- C3H7NO2 (P212121): r2SCAN+rVV10 formation enthalpy -0.49 eV atom⁻¹
- BaFeAsF (P4/nmm): r²SCAN formation enthalpy -2.01 eV atom⁻¹
- Sr2CaSn2 (C2/m): r²SCAN formation enthalpy -0.71 eV atom⁻¹
- SrAg5Ga7 (Imm2): r²SCAN formation enthalpy -0.11 eV atom⁻¹
- La6Rh2Ir (P21/c): r²SCAN formation enthalpy -0.60 eV atom⁻¹
- La2AuSn3 (Fmmm): r²SCAN formation enthalpy -0.78 eV atom⁻¹
- MnNi5As (P4/mmm): r²SCAN formation enthalpy -0.18 eV atom⁻¹
- CsTl4Sb2 (Cmmm): r2SCAN+rVV10 formation enthalpy -0.17 eV atom⁻¹
- Ag8TeSe6 (Pmn21): r²SCAN formation enthalpy -0.07 eV atom⁻¹
- BaU2N4 (Fd-3m): r²SCAN formation enthalpy -1.55 eV atom⁻¹
- Pd6GeSb (P4/mmm): r²SCAN formation enthalpy -0.35 eV atom⁻¹
- Sc6Rh5Sn (Immm): r²SCAN formation enthalpy -0.93 eV atom⁻¹
- Rb2GaNpBr6 (P21/c): r2SCAN+U formation enthalpy -1.71 eV atom⁻¹
- Ag6Zn5In (Cmmm): r²SCAN formation enthalpy -0.01 eV atom⁻¹
- Tl2HfSi2O7 (P21/m): r²SCAN formation enthalpy -2.71 eV atom⁻¹
- MgMn5Rh6 (Immm): r²SCAN formation enthalpy -0.44 eV atom⁻¹
- BaAu9In2 (R-3m): r²SCAN formation enthalpy -0.28 eV atom⁻¹
- Cu11Sb3 (Amm2): r²SCAN formation enthalpy 0.09 eV atom⁻¹
- Co2Ni (Pnma): r²SCAN formation enthalpy 0.00 eV atom⁻¹
- CaMnCoP2 (I-4m2): r²SCAN formation enthalpy -0.82 eV atom⁻¹
- Sr8Rh3TiO16 (I-42m): r²SCAN formation enthalpy -2.50 eV atom⁻¹
- Cs2BiSb2 (Fmmm): r2SCAN+rVV10 formation enthalpy -0.47 eV atom⁻¹
- Li5TiP3 (C2/c): r²SCAN formation enthalpy -0.88 eV atom⁻¹
- Rb3Ag2MnBr8 (P-3m1): r2SCAN+U+rVV10 formation enthalpy -1.20 eV atom⁻¹